crystal  symmetry  case  functional  remark  result
intermetallic La5Ag4Sn  No. 123  applied [110]–[001] shear of +3.38%  DFT (LDA)  -  DOS near E_F (about ±0.2 eV) 1.082 states/eV per atom
KSbBr4  No. 12  -  rev-vdW-DF2  without LO-TO splitting  maximum zone-center phonon frequency (no LO-TO splitting) 168 1/cm
Ir3WO8 (iridium tungsten oxide)  No. 71  -  r²SCAN+rVV10  -  formation energy per atom -1.29 eV per atom
CuPtO3  Cmmm  -  DFT-PBEsol  doubtful: two programs disagree under PBEsol  formation energy per atom -0.62 eV per atom
intermetallic YZr2Au4Zn  No. 166  cell parameters taken from YZr2Rh4Zn  TM  -  DOS near E_F (about ±0.2 eV) 0.634 states/eV per atom
Sc2ZnSb4 (scandium zinc antimonide)  No. 115  (001) plane strained biaxially by -1.6%  DFT-PBEsol  -  mean in-plane stress σ_∥ (positive = tensile) -1.901 GPa
Bi2Si3O9  No. 176  at a pressure of 4 GPa  DD-RSH-CAM  -  calculated VBM–CBM gap 6.35 eV
TaSn2PtTe8 (tantalum tin platinum telluride)  No. 156  -  r²SCAN+rVV10  -  DOS near E_F (about ±0.4 eV) 0.435 states/eV per atom